When Mg2STe in P3m1 ((0001) plane strained biaxially by +1.5%) is calculated with r²SCAN (remark: without LO-TO splitting), the highest Γ-point phonon frequency is 346 cm-1.

We ran PBEsol on SrGeF6 in Fm-3m (remark: without LO-TO splitting) and found that its highest Γ-point phonon frequency is 635 cm-1.

We ran r²SCAN on Y2PdAg in Fm-3m (remark: without LO-TO splitting) and found that its highest Γ-point phonon frequency is 163 cm-1.

We ran r2SCAN+D3(BJ) on ZrAuCl6 in P-1 (remark: without LO-TO splitting) and found that its highest Γ-point phonon frequency is 344 cm-1.